DFT results

* NaBiSe2 (R3m): HSE06 CBM effective mass 0.19 m_e
* Rb2Mg2PBi (P4mm): r²SCAN+D4 CBM effective mass 0.15 m_e
* Mg4ZnSe5 (R3m): BLYP CBM effective mass 0.17 m_e
* SrGeF6 (Fm-3m): r2SCAN CBM effective mass 0.65 m_e
* ordered Mg1.25Cd0.75C (P-43m): r2SCAN CBM effective mass 0.06 m_e
* ordered Ba0.5Sr0.5Al2S2Se2 (C222): LDA CBM effective mass 0.66 m_e
* Sb3InSe2S2Te2 (Cm): r²SCAN+D3(BJ)+SOC CBM effective mass 0.17 m_e
* CaP2O6 (C2/m): LDA CBM effective mass 0.52 m_e
* La2SnSe4 (C2/m): r²SCAN+D3(BJ)-ATM (remark: doubtful) CBM effective mass 0.57 m_e
* ordered Sc0.5In0.25Al0.25N (P3m1): WC CBM effective mass 0.25 m_e
* CdGa4P4Se (R3m): r2SCAN CBM effective mass 0.15 m_e
* AuCuGa2O4 (P-6m2): PBEsol (remark: doubtful: the gap is so narrow that the bands may be inverted) CBM effective mass 0.43 m_e
* Tl3BiSe3 (R3m): PBEsol CBM effective mass 0.39 m_e
* SrCa5O6 (C2/m): PBEsol (remark: doubtful) CBM effective mass 0.54 m_e
* ordered ScIn0.5Ga0.5O3 (P-3m1): LDA CBM effective mass 0.29 m_e
* ordered In0.4Al0.6P0.6As0.4 (R3m): PBEsol CBM effective mass 0.36 m_e
* ordered Mg2In0.5Ga0.5AsN4 (Pm): PBEsol CBM effective mass 0.21 m_e
* Lu2Al2GaN5 (R-3m): HSE06 CBM effective mass 0.37 m_e
* CdAl4P4S (R3m): BEEF-vdW CBM effective mass 0.38 m_e
* Rb2SeBr4I2 (C2/m): r²SCAN+D4+SOC (remark: doubtful) CBM effective mass 0.35 m_e
* ordered Cd0.5Hg0.5InF5 (P-1): LDA CBM effective mass 0.45 m_e
* BaSnS3 (R-3c): PBEsol CBM effective mass 0.95 m_e
* ordered Mg0.25Cd0.5Zn0.25O (Imma): r²SCAN+rVV10 CBM effective mass 0.20 m_e
* AgCu3O2 (P2): MGGAC CBM effective mass 1.71 m_e